DFT results

compound & symmetry & system & functional & remark & result \\
\hline
Ba$_2$Sr$_2$AgAuO$_4$F$_2$ & No. 12 & 4/4 superlattice & HISS+SOC & - & theoretical energy band gap 4.0 eV \\
LaPt4 & I4/mmm & - & r²SCAN & - & length of lattice vector a 6.449 Å; cell length c 4.615 Å; density ρ 15.91 g/cm^3; mean nearest-neighbour (NN) spacing 2.649 Å; average distance between La and its 8 nearest neighbours 3.019 Å \\
Al2SeSBr2 & Pm & - & r2SCAN+D3(BJ) & - & volume 26 Å3/atom \\
Zr2Co2Ni & Immm & - & r²SCAN & - & average DOS within approximately ±0.4 eV of the Fermi level 1.080 states/eV per atom \\
ordered Mg$_{0.75}$Zn$_{0.25}$Se$_{0.5}$S$_{0.5}$ & No. 6 & 2/2 superlattice & r²SCAN & - & ΔE$_f$ -1.4 eV per atom \\
Sr$_2$Fe$_2$BiAsN & No. 8 & 1/1 superlattice & PET-OMat-S (machine-learned potential) & not the ground state & θ$_D$^el 248.9 K \\
U2AsPS2 & P4/nmm & 1 + 1 superlattice & PBEsol+SOC & doubtful & net magnetization 0.5 μB per atom \\
Cs2MoI3Br3 & P-3m1 & 2 + 2 superlattice & GGA-PBEsol & - & ΔE$_f$ -1.1 eV per atom \\
ordered Hf$_{0.5}$Zr$_{0.5}$CuSn$_{0.5}$Si$_{0.5}$P & No. 25 & 1/1 superlattice & MS1 & - & average DOS within approximately ±0.4 eV of the Fermi level 0.168 states/eV per atom \\
TiCdMg2 & P4/mmm & - & SevenNet-0 (machine-learned potential) & - & bulk elastic modulus 53 GPa \\
Hf$_2$Zn & No. 139 & - & MACE-MPA-0 (machine-learned potential) & - & ΔE$_f$ -0.2 eV per atom \\
Co$_2$Cu$_2$NiAg & No. 38 & 1/1 superlattice & PET-OMat-S (machine-learned potential) & - & ΔE$_f$ 0.3 eV per atom \\
BaPbZn$_2$Sb$_2$F$_2$ & No. 11 & 2/2 superlattice & r²SCAN & doubtful: the gap is so narrow that the bands may be inverted & effective mass of electrons 0.33 m_0 \\
Hf$_2$WAl$_2$Ga & No. 12 & - & r²SCAN & - & average DOS within approximately ±0.4 eV of the Fermi level 0.535 states/eV per atom \\
LiPdCu$_6$ & No. 129 & 2/2 superlattice & MACE-MPA-0 (machine-learned potential) & - & bulk elastic modulus 112 GPa \\
Co2GaGe & Fm-3m & - & GGA-PBEsol & - & ΔE$_f$ -0.2 eV per atom \\
tetragonal YNbO$_4$ & No. 88 & - & MN12-SX & - & median optical transition energy 10.21 eV \\
VSnO$_4$ & No. 65 & 1/1 superlattice & optB86b-vdW+SOC & - & theoretical energy band gap 0.0 eV \\
FeCo2Zn & Fm-3m & - & HSE & doubtful: it includes the strain energy of another functional's geometry & ΔE$_f$ -0.1 eV per atom \\
ordered Ba$_{0.5}$Ca$_{0.5}$HgGe & No. 187 & 2/2 superlattice & r2SCAN-L & doubtful & average DOS within approximately ±0.4 eV of the Fermi level 0.218 states/eV per atom \\
ordered Al$_{0.5}$In$_{0.5}$Se & No. 123 & 1/1 superlattice & r²SCAN & - & bulk elastic modulus 62 GPa \\
ZrPdGa & P63/mmc & - & mBEEF & - & average DOS within approximately ±0.4 eV of the Fermi level 0.515 states/eV per atom \\
Cr$_2$Ga & No. 139 & - & GGA-PBEsol & - & theoretical energy band gap 0.0 eV \\
Zr$_8$Co$_2$IrPt & No. 89 & 1/1 superlattice & GGA-PBEsol & - & average DOS within approximately ±0.4 eV of the Fermi level 1.250 states/eV per atom \\
Zn$_{2}$YLaAs$_{2}$O$_{2}$ & P4mm, no. 99 & m/n superlattice, m = 1, n = 1 & GGA-PBEsol & - & onset of the high-absorption region (α ≥ 10/μm) 2.227 eV; reflectivity R(λ = 589 nm) 38.67 %; real refractive index (589 nm) 4.275; extinction coefficient κ (λ = 589 nm) 0.237; real refractive index (193 nm) 1.368; extinction coefficient κ (λ = 193 nm) 1.966 \\
Ni2BC & C2/m & 2 + 2 superlattice & GGA-PBEsol & - & volume 8 Å3/atom \\
TaMoRh$_2$ & No. 123 & 1/1 superlattice & HSE & - & average DOS within approximately ±0.4 eV of the Fermi level 0.545 states/eV per atom \\
EuAgAs & No. 194 & - & GGA-PBEsol & doubtful & average DOS within approximately ±0.4 eV of the Fermi level 2.272 states/eV per atom \\
TaFeNi$_2$ & No. 123 & - & GGA-PBEsol & - & net magnetization 0.2 μB per atom \\
Hf2IrPdSi2 & Pmc21 & 1 + 1 superlattice & LDA & doubtful: it includes the strain energy of another functional's geometry & ΔE$_f$ -1.1 eV per atom \\
B2 VRu & No. 221 & - & PET-OMat-S (machine-learned potential) & - & ΔE$_f$ -0.2 eV per atom \\
Ba$_2$Sr$_2$Hg$_3$Ga & No. 6 & 2/2 superlattice & r²SCAN & - & theoretical energy band gap 0.0 eV \\